Calculated properties

## orthorhombic Pb2ZrSnO6 (Pmm2)
BLYP results
calculated energy gap: 2.9 eV

## tetragonal PtNi8 (I4/mmm), FM ordering
r2SCAN+rVV10 results
calculated energy gap: 0.0 eV